Computed values

* hexagonal Ag2P3O9 (P6_3/mcm, hexagonal): r2SCAN meta-GGA log-log slope of magnetic moment versus volume 0.07, bulk modulus 77.9 GPa